First-principles data

We ran SevenNet-0 (machine-learned potential) on BiRuO3 [R3c] (remark: doubtful: it relaxed to a cell whose proportions differ from the given one's by over 8%) and found that its bulk modulus K is 115 GPa.
When the (11-20) rhombohedral K4ZnP2 surface [No. 166] (slab thickness = 14.2 Å) is calculated with MACE-MPA-0 (machine-learned potential), the E_surf is 0.30 J m-2.
We ran PET-MAD-S 1.6 (machine-learned potential) on the (11-20) trigonal ordered Ga0.5Al0.5As0.5Sb0.5 surface [No. 156] (slab thickness = 4.2 Å) and found that its E_surf is 0.47 J m-2.
We ran revTPSS on tin at the arsenic position in tetragonal ordered Ru2As0.5P0.5 [No. 99] (1 out of 4) and found that its density of states within about 0.4 eV of the Fermi energy is 0.984 states/eV per atom.
When a neutral oxygen-site vacancy in tetragonal ThSiO4 (thorium silicate) [No. 141] (36-atom cell, μi = μi(pure element)) is calculated with PBEsol, the defect formation energy is 5.95 eV.
When zirconium at the calcium position in tetragonal CaBe2Ge2 [No. 129] (1 out of 8) is calculated with RPBE, the density of states within about 0.4 eV of the Fermi energy is 0.197 states/eV per atom.
When GeSiS2O2 [C2] is calculated with PBEsol, the hole effective mass mh* harmonically averaged over directions is 1.192 m_e.
We ran SevenNet-0 (machine-learned potential) on tetragonal CoRuAl2 [No. 123] and found that its volume per atom is 12.7 Å^3/atom.
We ran PET-OMat-S (machine-learned potential) on a neutral titanium self-interstitial in rhombohedral TiSiC2 [No. 160] (28-atom cell, μi = μi(pure element)) and found that its defect formation energy is 1.16 eV.
When the (010) monoclinic ordered Sc0.5Al0.25In0.25N surface [No. 8] (slab thickness = 6.3 Å) is calculated with PBEsol, the E_vac − E_VBM is 4.20 eV.
We ran PBEsol on the (100) surface of LiFeP [P4/nmm] (9.1 Å film) (remark: doubtful) and found that its density of states within about 0.2 eV of the Fermi energy is 0.685 states/eV per atom.
When trigonal ordered Hf0.25Zr0.75S2 [No. 164] is calculated with PET-OMat-S+D3(BJ) (machine-learned potential), the volume per atom is 21.7 Å^3/atom.